| formula | symmetry | method | result |
|---|---|---|---|
| Ba2InBSe5 | Pmm2 | HSE06 | calculated VBM–CBM gap 1.38 eV |
| Cu3MnRu4O12 | Im-3, No. 204 | r2SCAN | volume 10.1 Å^3/atom |
| BiFeO3 | Pcca, No. 54 | r2SCAN+U | calculated VBM–CBM gap 2.61 eV |
| AgYTe2 | P-42_1m, No. 113 | r2SCAN | heat of formation -1.09 eV/atom |